Calculated properties

[LAK on r2SCAN geometries] amorphous mixed oxide of indium, gallium and zinc in the atomic proportions 2:1:2, Ga atom (bonded to 5 O; 2.95 Å from the defect) at interstitial H (charge -1; as a hydroxyl; nearest metals In at 2.7 Å, Zn at 2.7 Å, Zn at 2.7 Å, Ga at 2.9 Å and Zn at 3.0 Å) (remark: such values missed their lab check; a learned potential made the glass; metals trap two of the electrons, and in HSE06 such forms are almost never as stable as charge +1; includes a lasting rearrangement of the glass): ⁷¹Ga NMR quadrupolar coupling parameter C_Q = -16.1 MHz
[LAK on r2SCAN geometries] a-Ga-Zn-O (cation ratio Ga:Zn = 2:1), Ga atom (with a share of the trapped electrons; neighbours O at 1.85, 1.86 and 1.93 Å; nearest metal Ga at 2.47 Å; 4.62 Å from the defect) at interstitial H (charge -1; as a hydroxyl; nearest metals Ga at 2.5 Å, Ga at 2.7 Å, Ga at 3.1 Å, Ga at 3.3 Å and Ga at 3.3 Å) (remark: such values missed their lab check; a learned potential made the glass; metals trap two of the electrons; includes a lasting rearrangement of the glass): ⁷¹Ga NMR quadrupolar coupling parameter C_Q = 17.4 MHz, asymmetry parameter of the nuclear quadrupole interaction = 0.53